At the LAK on r²SCAN geometries level, InGaZnO4 (R3m) with Si on 11.1% of the Zn sites (1.4×10²¹ cm⁻³) (crystal with Ga and Zn in separate layers, periodic array of neutral dopants, at the undoped r2SCAN lattice, no spin-orbit coupling) (remark: the same calculation in HSE06 missed its lab check) shows a Fermi level position with respect to the valence band edge (E<sub>F</sub> − E<sub>v</sub>) of 3.857 eV, an energy upshift ΔE of the fundamental absorption edge of 1.882 eV, a m*<sub>e</sub>,opt of 0.637 m0 and an unscreened Drude plasma energy of 2.43 eV. At the TASK on r²SCAN geometries level, Cl-substituted In<sub>2</sub>O<sub>3</sub> (Ia-3, 2.08% of O atoms replaced, dopant density 9.5×10²⁰ cm⁻³) (periodic array of neutral dopants, at the undoped r2SCAN lattice, no spin-orbit coupling) (remark: the same calculation in HSE06 missed its lab check) shows a Fermi level position with respect to the valence band edge (E<sub>F</sub> − E<sub>v</sub>) of 3.754 eV, an energy upshift ΔE of the fundamental absorption edge of 1.100 eV, a m*<sub>e</sub>,opt of 0.398 m0 and an unscreened Drude plasma energy of 1.82 eV. According to LAK on r²SCAN geometries, 3C-SiC (F-43m) with N on 6.25% of the C sites (3.0×10²¹ cm⁻³) (periodic array of neutral dopants, at the undoped r2SCAN lattice, no spin-orbit coupling) (remark: the same calculation in HSE06 missed its lab check; the Fermi level is uncertain) has a Fermi level position with respect to the valence band edge (E<sub>F</sub> − E<sub>v</sub>) of 3.031 eV. According to r²SCAN, GaN:O (P63mc, [O] = 2.7×10²¹ cm⁻³, 6.25% of N sites) (periodic array of neutral dopants, at the undoped r2SCAN lattice, no spin-orbit coupling) (remark: the same calculation in HSE06 missed its lab check; the Fermi level is uncertain) has a Fermi level position with respect to the valence band edge (E<sub>F</sub> − E<sub>v</sub>) of 3.832 eV and an energy upshift ΔE of the fundamental absorption edge of 1.831 eV. At the TASK on r²SCAN geometries level, 4H-SiC (P63mc) doped with 7.6×10²⁰ cm⁻³ As (1.56% of the Si sublattice) (periodic array of neutral dopants, site beside 4 C (quasi-cubic), at the undoped r2SCAN lattice, site symmetry 3m, no spin-orbit coupling) (remark: the same calculation in HSE06 missed its lab check; another form is close in energy, and other methods may prefer it) shows a Fermi level position with respect to the valence band edge (E<sub>F</sub> − E<sub>v</sub>) of 3.224 eV, a m*<sub>e</sub>,opt of 0.441 m0 and an unscreened Drude plasma energy of 1.54 eV. According to r²SCAN, Ga-site-doped InGaZnO<sub>4</sub> (R3m, Zr/(Zr + Ga) = 6.25 at.%, N_Zr = 7.7×10²⁰ cm⁻³) (crystal with Ga and Zn in separate layers, periodic array of neutral dopants, at the undoped r2SCAN lattice, no spin-orbit coupling) (remark: the same calculation in HSE06 missed its lab check) has a Fermi level position with respect to the valence band edge (E<sub>F</sub> − E<sub>v</sub>) of 2.777 eV, an energy upshift ΔE of the fundamental absorption edge of 1.036 eV, a m*<sub>e</sub>,opt of 0.398 m0 and an unscreened Drude plasma energy of 1.63 eV. According to TASK on r²SCAN geometries, ZnO:Y (P63mc, [Y] = 1.2×10²¹ cm⁻³, 2.78% of Zn sites) (periodic array of neutral dopants, at the undoped r2SCAN lattice, no spin-orbit coupling) (remark: the same calculation in HSE06 missed its lab check) has a Fermi level position with respect to the valence band edge (E<sub>F</sub> − E<sub>v</sub>) of 3.189 eV, an energy upshift ΔE of the fundamental absorption edge of 1.262 eV, a m*<sub>e</sub>,opt of 0.460 m0 and an unscreened Drude plasma energy of 1.88 eV. According to TASK on r²SCAN geometries, Bi-doped SiGe (F-43m, 3.7×10²⁰ cm⁻³, 1.56% of Ge sites substituted) (ordered alloy, periodic array of neutral dopants, at the undoped r2SCAN lattice, no spin-orbit coupling) (remark: the same calculation in HSE06 missed its lab check) has a Fermi level position with respect to the valence band edge (E<sub>F</sub> − E<sub>v</sub>) of 1.169 eV. According to TASK on r²SCAN geometries, heavily tellurium-doped germanium (Fd-3m, 3.12% of sites substituted, 1.4×10²¹ cm⁻³) (periodic array of neutral dopants, at the undoped r2SCAN lattice, no spin-orbit coupling, conduction band edge taken at L) (remark: the same calculation in HSE06 missed its lab check; the band is ill-defined at some k-points; the sampled k-points may miss some valleys) has a Fermi level position with respect to the valence band edge (E<sub>F</sub> − E<sub>v</sub>) of 1.352 eV and an energy upshift ΔE of the fundamental absorption edge of 0.738 eV. According to TASK on r²SCAN geometries, In-site-doped InGaZnO<sub>4</sub> (R3m, Si/(Si + In) = 6.25 at.%, N_Si = 7.7×10²⁰ cm⁻³) (crystal with Ga and Zn in separate layers, periodic array of neutral dopants, at the undoped r2SCAN lattice, no spin-orbit coupling) (remark: the same calculation in HSE06 missed its lab check) has a Fermi level position with respect to the valence band edge (E<sub>F</sub> − E<sub>v</sub>) of 3.480 eV, an energy upshift ΔE of the fundamental absorption edge of 0.811 eV, a m*<sub>e</sub>,opt of 0.406 m0 and an unscreened Drude plasma energy of 1.61 eV. At the LAK on r²SCAN geometries level, Ga-site-doped InGaZnO<sub>4</sub> (R3m, Si/(Si + Ga) = 6.25 at.%, N_Si = 7.7×10²⁰ cm⁻³) (crystal with Ga and Zn in separate layers, periodic array of neutral dopants, at the undoped r2SCAN lattice, no spin-orbit coupling) (remark: the same calculation in HSE06 missed its lab check) shows a Fermi level position with respect to the valence band edge (E<sub>F</sub> − E<sub>v</sub>) of 2.952 eV, an energy upshift ΔE of the fundamental absorption edge of 0.982 eV, a m*<sub>e</sub>,opt of 0.394 m0 and an unscreened Drude plasma energy of 1.64 eV. At the r²SCAN level, 4H-SiC:As (P63mc, [As] = 1.0×10²¹ cm⁻³, 2.08% of Si sites) (periodic array of neutral dopants, site beside 4 C (quasi-cubic), at the undoped r2SCAN lattice, site symmetry 3m, no spin-orbit coupling) (remark: the same calculation in HSE06 missed its lab check; another form is close in energy, and other methods may prefer it) shows a Fermi level position with respect to the valence band edge (E<sub>F</sub> − E<sub>v</sub>) of 2.896 eV, a m*<sub>e</sub>,opt of 0.452 m0 and an unscreened Drude plasma energy of 1.75 eV. According to HSE06 on r²SCAN geometries, InAs (F-43m) with Sn on 3.12% of the In sites (5.6×10²⁰ cm⁻³) (periodic array of neutral dopants, at the undoped r2SCAN+rVV10 lattice, no spin-orbit coupling) (remark: this method missed its lab check; the Fermi level is uncertain; the sampled k-points may miss some valleys) has a Fermi level position with respect to the valence band edge (E<sub>F</sub> − E<sub>v</sub>) of 1.666 eV and an energy upshift ΔE of the fundamental absorption edge of 1.393 eV. At the HSE06 on r²SCAN geometries level, GaN:Si (P63mc, [Si] = 2.7×10²¹ cm⁻³, 6.25% of Ga sites) (periodic array of neutral dopants, at the undoped r2SCAN lattice, no spin-orbit coupling) (remark: this method missed its lab check; the Fermi level is uncertain) shows a Fermi level position with respect to the valence band edge (E<sub>F</sub> − E<sub>v</sub>) of 4.843 eV and an energy upshift ΔE of the fundamental absorption edge of 1.983 eV. According to TASK on r²SCAN geometries, Sb-doped SnO<sub>2</sub> (P42/mnm, 3.12% of Sn sites substituted, 8.6×10²⁰ cm⁻³) (periodic array of neutral dopants, at the undoped r2SCAN lattice, no spin-orbit coupling) (remark: the same calculation in HSE06 missed its lab check) has a Fermi level position with respect to the valence band edge (E<sub>F</sub> − E<sub>v</sub>) of 3.522 eV, an energy upshift ΔE of the fundamental absorption edge of 1.035 eV, a m*<sub>e</sub>,opt of 0.391 m0 and an unscreened Drude plasma energy of 1.74 eV. According to r²SCAN, ZnO:Ti (P63mc, [Ti] = 1.2×10²¹ cm⁻³, 2.78% of Zn sites) (periodic array of neutral dopants, at the undoped r2SCAN lattice, no spin-orbit coupling) (remark: the same calculation in HSE06 missed its lab check) has a Fermi level position with respect to the valence band edge (E<sub>F</sub> − E<sub>v</sub>) of 2.819 eV, an energy upshift ΔE of the fundamental absorption edge of 1.800 eV, a m*<sub>e</sub>,opt of 0.591 m0 and an unscreened Drude plasma energy of 2.34 eV. At the TASK on r²SCAN geometries level, Si-doped InAs (F-43m, 6.6×10²⁰ cm⁻³, 3.7% of In sites substituted) (periodic array of neutral dopants, at the undoped r2SCAN+rVV10 lattice, no spin-orbit coupling) (remark: the same calculation in HSE06 missed its lab check; the Fermi level is uncertain; the sampled k-points may miss some valleys) shows a Fermi level position with respect to the valence band edge (E<sub>F</sub> − E<sub>v</sub>) of 1.832 eV and an energy upshift ΔE of the fundamental absorption edge of 1.296 eV. At the LAK on r²SCAN geometries level, Ga-site-doped InGaZnO<sub>4</sub> (R3m, Hf/(Hf + Ga) = 4 at.%, N_Hf = 4.9×10²⁰ cm⁻³) (crystal with Ga and Zn in separate layers, periodic array of neutral dopants, at the undoped r2SCAN lattice, no spin-orbit coupling) (remark: the same calculation in HSE06 missed its lab check) shows a Fermi level position with respect to the valence band edge (E<sub>F</sub> − E<sub>v</sub>) of 2.761 eV, an energy upshift ΔE of the fundamental absorption edge of 0.786 eV, a m*<sub>e</sub>,opt of 0.364 m0 and an unscreened Drude plasma energy of 1.36 eV. At the TASK on r²SCAN geometries level, InGaZnO4 (R3m) with Sn on 11.1% of the In sites (1.4×10²¹ cm⁻³) (crystal with Ga and Zn in separate layers, periodic array of neutral dopants, at the undoped r2SCAN lattice, no spin-orbit coupling) (remark: the same calculation in HSE06 missed its lab check) shows a Fermi level position with respect to the valence band edge (E<sub>F</sub> − E<sub>v</sub>) of 3.718 eV, an energy upshift ΔE of the fundamental absorption edge of 1.062 eV, a m*<sub>e</sub>,opt of 0.482 m0 and an unscreened Drude plasma energy of 1.98 eV. At the TASK on r²SCAN geometries level, Zr-doped β-Ga<sub>2</sub>O<sub>3</sub> (C2/m, 2.5% of Ga sites substituted, 9.5×10²⁰ cm⁻³) (periodic array of neutral dopants, site beside 6 O, at the undoped r2SCAN lattice, no spin-orbit coupling) (remark: the same calculation in HSE06 missed its lab check) shows a Fermi level position with respect to the valence band edge (E<sub>F</sub> − E<sub>v</sub>) of 5.059 eV, an energy upshift ΔE of the fundamental absorption edge of 1.011 eV, a m*<sub>e</sub>,opt of 0.454 m0 and an unscreened Drude plasma energy of 1.70 eV. At the HSE06 on r²SCAN geometries level, Sn-doped GaN (P63mc, 2.08% of Ga sites substituted, 9.2×10²⁰ cm⁻³) (periodic array of neutral dopants, at the undoped r2SCAN lattice, no spin-orbit coupling) (remark: this method missed its lab check) shows a Fermi level position with respect to the valence band edge (E<sub>F</sub> − E<sub>v</sub>) of 4.124 eV, an energy upshift ΔE of the fundamental absorption edge of 1.093 eV, a m*<sub>e</sub>,opt of 0.418 m0 and an unscreened Drude plasma energy of 1.74 eV. According to r²SCAN, β-Ga<sub>2</sub>O<sub>3</sub>:Cl (C2/m) with [Cl] = 3.2×10²¹ cm⁻³ (5.56% of the O sites) (periodic array of neutral dopants, site beside 3 Ga (1 of them tetrahedral), at the undoped r2SCAN lattice, no spin-orbit coupling) (remark: the same calculation in HSE06 missed its lab check) has a Fermi level position with respect to the valence band edge (E<sub>F</sub> − E<sub>v</sub>) of 4.744 eV, an energy upshift ΔE of the fundamental absorption edge of 1.794 eV, a m*<sub>e</sub>,opt of 0.633 m0 and an unscreened Drude plasma energy of 2.63 eV. At the HSE06 on r²SCAN geometries level, 4H-SiC (P63mc) with P on 1.56% of the Si sites (7.6×10²⁰ cm⁻³) (periodic array of neutral dopants, site beside 4 C (quasi-cubic), at the undoped r2SCAN lattice, site symmetry 3m, no spin-orbit coupling) (remark: this method missed its lab check; another form is close in energy, and other methods may prefer it) shows a Fermi level position with respect to the valence band edge (E<sub>F</sub> − E<sub>v</sub>) of 3.372 eV, a m*<sub>e</sub>,opt of 0.428 m0 and an unscreened Drude plasma energy of 1.56 eV. At the LAK on r²SCAN geometries level, antimony-doped SnO<sub>2</sub> (space group P42/mnm) with 4.17% of the tin substituted (1.1×10²¹ dopant atoms/cm³) (periodic array of neutral dopants, at the undoped r2SCAN lattice, no spin-orbit coupling) (remark: the same calculation in HSE06 missed its lab check; the Fermi level is uncertain) shows a Fermi level position with respect to the valence band edge (E<sub>F</sub> − E<sub>v</sub>) of 3.303 eV and an energy upshift ΔE of the fundamental absorption edge of 1.301 eV. At the r²SCAN level, Zn-site-doped InGaZnO<sub>4</sub> (R3m, Sb/(Sb + Zn) = 6.25 at.%, N_Sb = 7.7×10²⁰ cm⁻³) (crystal with Ga and Zn in separate layers, periodic array of neutral dopants, at the undoped r2SCAN lattice, site symmetry m, no spin-orbit coupling) (remark: the same calculation in HSE06 missed its lab check; the Fermi level is uncertain) shows a Fermi level position with respect to the valence band edge (E<sub>F</sub> − E<sub>v</sub>) of 2.881 eV and an energy upshift ΔE of the fundamental absorption edge of 1.140 eV. At the r²SCAN level, 4H-SiC (P63mc) doped with 3.8×10²⁰ cm⁻³ As (0.781% of the C sublattice) (periodic array of neutral dopants, site beside 4 Si (hexagonal), at the undoped r2SCAN lattice, site symmetry 3m, no spin-orbit coupling) (remark: the same calculation in HSE06 missed its lab check; another form is close in energy, and other methods may prefer it) shows a Fermi level position with respect to the valence band edge (E<sub>F</sub> − E<sub>v</sub>) of 2.704 eV. According to HSE06 on r²SCAN geometries, Sb-doped SiGe (F-43m, 6.25% of Ge sites substituted, 1.5×10²¹ cm⁻³) (ordered alloy, periodic array of neutral dopants, at the undoped r2SCAN lattice, no spin-orbit coupling) (remark: this method missed its lab check; the sampled k-points may miss some valleys) has a Fermi level position with respect to the valence band edge (E<sub>F</sub> − E<sub>v</sub>) of 1.405 eV, a m*<sub>e</sub>,opt of 0.374 m0 and an unscreened Drude plasma energy of 2.32 eV. According to HSE06 on r²SCAN geometries, the 3C polytype of SiC (F-43m) with phosphorus substituting for 3.7% of the carbon at a dopant density of 1.8×10²¹ cm⁻³ (periodic array of neutral dopants, at the undoped r2SCAN lattice, no spin-orbit coupling) (remark: this method missed its lab check) has a Fermi level position with respect to the valence band edge (E<sub>F</sub> − E<sub>v</sub>) of 2.744 eV, a m*<sub>e</sub>,opt of 0.366 m0 and an unscreened Drude plasma energy of 2.60 eV. At the r²SCAN level, 3C-SiC (F-43m) with Sb on 0.926% of the Si sites (4.5×10²⁰ cm⁻³) (periodic array of neutral dopants, at the undoped r2SCAN lattice, no spin-orbit coupling) (remark: the same calculation in HSE06 missed its lab check) shows a Fermi level position with respect to the valence band edge (E<sub>F</sub> − E<sub>v</sub>) of 2.010 eV, a m*<sub>e</sub>,opt of 0.328 m0 and an unscreened Drude plasma energy of 1.37 eV. According to LAK on r²SCAN geometries, Zr-doped ZnO (P63mc, 2.08% of Zn sites substituted, 8.8×10²⁰ cm⁻³) (periodic array of neutral dopants, at the undoped r2SCAN lattice, no spin-orbit coupling) (remark: the same calculation in HSE06 missed its lab check) has a Fermi level position with respect to the valence band edge (E<sub>F</sub> − E<sub>v</sub>) of 2.861 eV, an energy upshift ΔE of the fundamental absorption edge of 1.576 eV, a m*<sub>e</sub>,opt of 0.529 m0 and an unscreened Drude plasma energy of 2.15 eV. According to r²SCAN, Te-doped InP (F-43m, 6.1×10²⁰ cm⁻³, 3.12% of P sites substituted) (periodic array of neutral dopants, at the undoped r2SCAN+rVV10 lattice, no spin-orbit coupling) (remark: the same calculation in HSE06 missed its lab check; the sampled k-points may miss some valleys) has a Fermi level position with respect to the valence band edge (E<sub>F</sub> − E<sub>v</sub>) of 2.000 eV, an energy upshift ΔE of the fundamental absorption edge of 0.999 eV, a m*<sub>e</sub>,opt of 0.270 m0 and an unscreened Drude plasma energy of 1.77 eV. At the r²SCAN level, InGaZnO<sub>4</sub>:Ge (R3m, 25% substitution on the Ga site, [Ge] = 3.1×10²¹ cm⁻³) (crystal with Ga and Zn in separate layers, periodic array of neutral dopants, at the undoped r2SCAN lattice, no spin-orbit coupling) (remark: the same calculation in HSE06 missed its lab check; the Fermi level is uncertain) shows a Fermi level position with respect to the valence band edge (E<sub>F</sub> − E<sub>v</sub>) of 3.526 eV and an energy upshift ΔE of the fundamental absorption edge of 1.781 eV.